monoclinic Hf$_2$ZrS$_4$Se$_2$ (space group Cm); HISS+SOC; calculated band-gap energy: 1.74 eV
cubic MgYScAl (space group F-43m); r²SCAN; formation energy: -0.32 eV atom⁻¹
trigonal ordered Hf$_{0.25}$Zr$_{0.75}$S$_{0.25}$Te$_{1.75}$ (space group P3m1), substitutional Ti impurity at the Hf site (TiHf), 1/4 substitution; rev-vdW-DF2; density of states within about 0.4 eV of the Fermi energy: 0.304 states/eV per atom
orthorhombic GdNi$_4$Ge (space group Cmmm); HSE06; magnetic moment: 1.04 Bohr magnetons per atom
KNa2H3Cl6 (space group C2/m); PET-OMAD-S (machine-learned potential); polycrystalline transverse sound velocity: 1.473 km/s; elastic-constant Debye temperature T$_D$: 168.9 K
trigonal Ca$_2$MgO$_3$ (space group P-3m1); rev-vdW-DF2; directional harmonic mean hole mass ⟨1/m$_h$*⟩⁻¹: 0.907 mₑ
Nb2MoGa2 (space group P4/mbm); MVS; density of states within about 0.2 eV of the Fermi energy: 0.335 states/eV per atom
NdNi2P2 (space group I4/mmm); SevenNet-0 (machine-learned potential); cell volume per atom: 14.9 Å3/atom
hexagonal Nb$_2$Mn$_3$Ir (space group P6$_3$/mmc), neutral Ir-on-Mn antisite defect (IrMn), 36-atom supercell, referenced to the pure elements; r2SCAN+rVV10 (remark: doubtful: it includes the strain energy of another functional's geometry); E$_{form}$: -0.73 eV
orthorhombic SrMgCu$_{10}$ (space group Pmmm), neutral vacancy on the Cu sublattice (VCu) (site 4 of 5), 24 atoms per supercell; PBEsol; density of states within about 0.4 eV of the Fermi energy: 0.345 states/eV per atom
tetragonal Bi$_2$O$_2$Se (space group I4/mmm); DD-RSH-CAM; calculated maximum bandgap in the neighbourhood of the Fermi energy: 1.033 eV; calculated E$_{LUMO}$ − E$_{HOMO}$: 1.033 eV
trigonal Ge$_2$Sb$_2$Se$_5$ (space group P-3m1); r2SCAN+rVV10; formation energy: -0.23 eV atom⁻¹
Rb2ReFCl5 (space group I4mm), neutral Rb vacancy, 36-atom cell; r²SCAN; average outward breathing displacement of the defect's nearest neighbours: 0.081 angstrom; maximum host-atom displacement: 0.262 angstrom
V2GaC (space group P63/mmc); HSE06; density of states within about 0.2 eV of the Fermi energy: 0.426 states/eV per atom
orthorhombic BaAsF (space group Cmcm); r²SCAN; formation energy: -2.60 eV atom⁻¹
FeCoGa (space group I4mm), (100) surface, 5.7 Å film; BEEF-vdW; magnetic moment: 1.24 Bohr magnetons per atom
La3Au2Si4 (space group C2/m), (010) surface, 6.4 Å film; optB88-vdW; WF: 3.35 eV
monoclinic Cs$_2$Ga$_2$AsPO (space group Cm); PBEsol; K$_0$: 32 GPa
tetragonal V$_3$Cu$_2$ (space group I4/mmm), substitutional Zn impurity at the Cu site ($\mathrm{Zn_{Cu}}$), 1/10 substitution; HSE06; density of states within about 0.4 eV of the Fermi energy: 0.505 states/eV per atom
cubic AgCuAl$_6$ (space group Fm-3m), neutral Cu-on-Al antisite defect (CuAl), 32-atom supercell, referenced to the pure elements; PBEsol; E$_{form}$: -0.34 eV
NbW5CN5 (space group Pm); PBEsol; formation energy: -0.48 eV atom⁻¹
tetragonal V$_5$Al$_3$ (space group I-4m2); r²SCAN; density of states within about 0.2 eV of the Fermi energy: 0.625 states/eV per atom
Na6CrFeSi2C2O14 (space group Pm); r²SCAN (remark: not the ground state); K$_0$: 80 GPa
monoclinic ordered CuAlS$_{0.5}$Se$_{1.5}$ (space group C2), substitutional Co impurity at the Cu site (CoCu), x_Co = 8.33%; HSE06; calculated maximum bandgap in the neighbourhood of the Fermi energy: 1.875 eV; calculated E$_{LUMO}$ − E$_{HOMO}$: 1.875 eV; total magnetization of the cell: 2 μB; maximum spin magnetic moment on a single atom: 1.868 μB
MgCd2Zn2S5 (space group Imm2), (010) surface, 7.9 Å film; HISS+SOC; VBM depth below vacuum: 7.05 eV
orthorhombic ordered K$_{0.5}$Rb$_{0.5}$AgO$_2$ (space group Amm2); SCAN; cell volume per atom: 19.7 Å3/atom
Fe7Pt6 (space group R-3m); PET-OMat-S (machine-learned potential); cell volume per atom: 12.7 Å3/atom
monoclinic ordered In$_{1.5}$Ga$_{1.5}$N$_2$As (space group Cm), neutral In-on-Ga antisite defect (InGa) (next to 4 N), 36 atoms per supercell; HSE06; density of states within about 0.4 eV of the Fermi energy: 0.052 states/eV per atom
(11-20)-oriented trigonal ZrNbCGe surface (space group P-3m1), thickness t = 8.1 Å; r²SCAN; nearest-neighbor distance averaged over all atoms: 2.292 angstrom; distance between the top and bottom atomic planes of the slab: 6.677 angstrom; minimum interatomic distance: 2.083 angstrom
B$_4$CO$_4$, thin (110)-oriented layer, around 12 Å in thickness, indices relative to the ordered structure's axes; r²SCAN; CBM depth below vacuum: 2.45 eV
HfRh3Ge2 (space group P63/mmc), (10-10) surface, 3.7 Å film; r²SCAN; calculated band-gap energy: 0.00 eV
monoclinic InGa$_4$P$_2$N$_2$Sb (space group Cm); r²SCAN; cell volume per atom: 18.6 Å3/atom